Computed values

Crystal & System & Functional & Remark & Scatter (1σ) of the initial-state O 1s binding-energy shift among 24 sites, each averaged over the O within 4 Å of the defect, relative to the same atoms without it [eV] \\
\hline
amorphous Ga-Zn-O with Ga:Zn = 1:1 & O vacancy holding one H (charge +1) & DFT-r2SCAN & not checked against measurements; a learned potential made the glass; with the core hole its sign may differ; some sites include a lasting rearrangement of the glass & 0.10 \\